Task: estimate the PW91 result for the (100) tetragonal Ge1 Si1 surface in I-4m2 (5.9 Å film, hydrogen-capped).
Answer: ionization potential 4.69 eV

Q: What does r2SCAN give for monoclinic N3 Na1 Si2 in Cm?
A: The theoretical largest spacing between adjacent energy levels near the Fermi level is 4.992 eV and the theoretical occupied-unoccupied gap is 4.992 eV.

Q: What does r²SCAN+rVV10 give for the (010) orthorhombic Ge1 Ni2 Si1 surface in Pmc2$_1$ (11.3 Å film) (remark: doubtful: it includes the strain energy of another functional's geometry)?
A: The E$_{surf}$ is 2.44 J m-2.

Task: estimate the revPBE result for the (100) tetragonal Be1 Ge1 P4 Sn1 Zn1 surface in I-4 (5.4 Å film) (remark: doubtful).
Answer: work function φ 4.57 eV